Simulation summary

Crystal; Case; Theory; Remark; Infrared intensity (per cell, field normal to the surface) [km/mol]
amorphous SiO2 slab bearing 4.1 OH per square nanometer of surface; "band of the Si-O stretch of OH bonded to Si (mixed with the Si-O stretch of O bonded to Hf and Si; one mode per cell) at the reacting site before the step (O)2Hf(NEtMe)2* + H2O → (O)2Hf(NEtMe)(OH)* + HNEtMe (earlier: Hf(NEtMe)4 binds at O-H and loses NEtMe as HNEtMe, then the grafted group loses NEtMe as HNEtMe to another O-H), in-plane cell area of 1.5 nm²"; rev-vdW-DF2; "not checked against measurements; one small patch, and a learned potential made the glass"; 11